r2SCAN+rVV10 with HSE06 band edges gives the Ru (0001)/GdGaO3 (110) contact (remark: this method failed a lab check: a barrier's change between two metals on one substrate; 4f levels left out) an n-type Schottky barrier height of 2.84 eV and a p-type Schottky barrier height of 2.98 eV.

r2SCAN+rVV10 with HSE06 band edges predicts that the Ru (0001)/rhombohedral Al2O3 (0001) contact (remark: this method failed a lab check: a barrier's change between two metals on one substrate) has an n-type Schottky barrier height of 3.75 eV and a p-type Schottky barrier height of 4.44 eV.

r2SCAN with HSE06 band edges predicts that ScSi/Ga2AsSb (001) (remark: this method failed a lab check: a barrier's change between two contacts on one III–V crystal; this method failed a lab check: a barrier's change between two nitrides or other such compounds on Si or Ge) has an n-type Schottky barrier height of 0.0727 eV and a p-type Schottky barrier height of 0.339 eV.

r2SCAN+rVV10 with HSE06 band edges predicts that the IrO2 (100)/RbCl (100) contact, lattice match 2 (remark: this method failed a lab check: a barrier's change between two metals on one substrate) has an n-type Schottky barrier height of 2.60 eV and a p-type Schottky barrier height of 3.69 eV.

r2SCAN+rVV10 with HSE06 band edges predicts that the interface between Pt (001) and wurtzite-type ZnO (10−10) has an n-type Schottky barrier height of 0.702 eV. When Pt on ZnO is measured, the Schottky barrier for electrons is 0.75 eV (300 K).

r2SCAN+rVV10 with HSE06 band edges gives Fm-3m Au(111) on R-3c InF3(0001) (remark: this method failed a lab check: a barrier's change between two metals on one substrate) an n-type Schottky barrier height of 1.87 eV and a p-type Schottky barrier height of 4.56 eV.

r2SCAN+rVV10 with HSE06 band edges gives Fm-3m Co2FeAl(110) on P42/mnm ZnF2(100) (remark: this method failed a lab check: a barrier's change between two metals on one substrate) an n-type Schottky barrier height of 2.09 eV and a p-type Schottky barrier height of 4.06 eV.

r2SCAN with HSE06 band edges gives NiGe/BeTe (001) (remark: this method failed a lab check: a barrier's change between two contacts on one III–V crystal; this method failed a lab check: a barrier's change between two nitrides or other such compounds on Si or Ge) an n-type Schottky barrier height of 1.66 eV and a p-type Schottky barrier height of 0.745 eV.

r2SCAN+rVV10 with HSE06 band edges gives Fddd TiSi2(010) on P4/nmm PrOBr(001) (remark: this method failed a lab check: a barrier's change between two metals on one substrate; 4f levels left out) an n-type Schottky barrier height of 1.53 eV and a p-type Schottky barrier height of 3.85 eV.

r2SCAN+rVV10 with HSE06 band edges predicts that the Ag (110)/Ag4SiO4 (111) contact (remark: this method failed a lab check: a barrier's change between two metals on one substrate) has an n-type Schottky barrier height of 0.767 eV and a p-type Schottky barrier height of 1.03 eV.

r2SCAN with HSE06 band edges gives ZrSi2/Si (110), with Pt segregation (remark: this method failed a lab check: a barrier's change on adding atoms) an n-type Schottky barrier height of 0.594 eV and a p-type Schottky barrier height of 0.525 eV.

r2SCAN+rVV10 with HSE06 band edges gives Cd (0001)/monolayer PdSe2 (remark: this method failed a lab check: a barrier's change between two contacts, against spectra) an n-type Schottky barrier height of 0.593 eV and a p-type Schottky barrier height of 1.65 eV.

r2SCAN+rVV10 with HSE06 band edges predicts that the body-centered cubic W (110)/ScAl3N4 (010) [wurtzite (11-20)] contact (remark: this method failed a lab check: a barrier's change between two metals on one substrate) has an n-type Schottky barrier height of 2.22 eV and a p-type Schottky barrier height of 2.82 eV.

r2SCAN+rVV10 with HSE06 band edges gives the YNi2 (111)/cubic C (111) contact (remark: this method failed a lab check: a barrier's change between two metals on one substrate) an n-type Schottky barrier height of 4.14 eV and a p-type Schottky barrier height of 1.17 eV.

r2SCAN+rVV10 with HSE06 band edges predicts that P63/mmc Be(10-10) on Pnma Mg2SiO4(100) (remark: this method failed a lab check: a barrier's change between two metals on one substrate) has an n-type Schottky barrier height of 2.92 eV and a p-type Schottky barrier height of 3.87 eV.

r2SCAN+rVV10 with HSE06 band edges gives Fe(110) on Al2O3(01−12) (corundum structure) an n-type Schottky barrier height of 3.89 eV.

r2SCAN+rVV10 with HSE06 band edges gives the Ir2Si (100)/SnS (100) contact (remark: this method failed a lab check: a barrier's change between two metals on one substrate) an n-type Schottky barrier height of 0.454 eV and a p-type Schottky barrier height of 0.774 eV.

r2SCAN+rVV10 with HSE06 band edges gives Re(0001) on HfSiO4(100) (zircon structure) an n-type Schottky barrier height of 2.81 eV.

r2SCAN with HSE06 band edges gives Eu/BeTe (110) (remark: this method failed a lab check: a barrier's change between two contacts on one III–V crystal; this method failed a lab check: a barrier's change between two nitrides or other such compounds on Si or Ge) an n-type Schottky barrier height of 1.17 eV and a p-type Schottky barrier height of 1.24 eV.

r2SCAN+rVV10 with HSE06 band edges gives Nb2CS2/monolayer PbI2 (remark: this method failed a lab check: a barrier's change between two contacts, against spectra) an n-type Schottky barrier height of 1.57 eV and a p-type Schottky barrier height of 1.02 eV.

r2SCAN+rVV10 with HSE06 band edges predicts that the interface between RuAl (110) and orthorhombic perovskite-type LaScO3 (100) has an n-type Schottky barrier height of 1.66 eV.

r2SCAN with hybrid band edges predicts that the amorphous AlTaO4/GaN interface (remark: a learned potential made the glass; this method failed a lab check: barrier for electrons) has a conduction band offset (insulator relative to the semiconductor) of 1.95 eV.

r2SCAN with hybrid band edges gives the amorphous Ta2Ti2O9/GaN interface (remark: a learned potential made the glass; this method failed a lab check: barrier for electrons) a conduction band offset (insulator relative to the semiconductor) of 0.936 eV.

r2SCAN+rVV10 with HSE06 band edges gives the TiIr3 (100)/hexagonal GaN (11-20) contact (remark: this method failed a lab check: a barrier's change between two metals on one substrate) an n-type Schottky barrier height of 1.40 eV and a p-type Schottky barrier height of 1.80 eV.